Simulation summary

According to r²SCAN, Cu substituting for Ni in W2RuNi in P4/mmm (1 in 8) has a cell parameter a of 3.812 Å, a unit-cell parameter c of 3.833 Å, an average distance from the impurity site to the 12 nearest atoms of 2.713 Å and an atomic volume change ΔΩ/Ω0 of 0.257 %.
According to PET-OMat-S (machine-learned potential), a neutral interstitial Li atom (Li_{i}) in rhombohedral CdZn5S6 in R3, no. 146 (pure-element reservoirs, 24-atom supercell) has a formation enthalpy of 0.16 eV.
At the r²SCAN level, Zr on the Ta site (Zr_{Ta}) in tetragonal TaVW4Mo2 in P-4m2, no. 115 (1 out of 4) shows an energy of substitution of 0.78 eV.
According to PBEsol, C on the N site (C_{N}) (site 1 of 7) in rhombohedral Ga2Al5N7 in R3m, no. 160 (C doping level: 4.76%) (remark: doubtful) has a net μ_spin per cell of 0.985 Bohr magnetons and a largest local spin magnetic moment μ_spin of 0.255 Bohr magnetons.
At the r²SCAN+rVV10 level, orthorhombic CsNa2H2F in Immm, no. 71 shows an enthalpy of formation of -1.17 eV atom⁻¹.
According to r²SCAN+rVV10, the (100) surface of GaAl4P2As3 in I-4m2 (4.0 Å film) has a conduction band minimum below the vacuum level of 3.56 eV.
At the r²SCAN level, the (11-20) surface of Zr4AuGaN2 in P-6m2 (8.1 Å film) shows a computed VBM–CBM gap of 0.00 eV.
At the r²SCAN level, rhombohedral RaRhF6(11-20) in R-3m, no. 166 (slab thickness = 11.4 Å) shows a conduction band minimum below the vacuum level of 7.11 eV.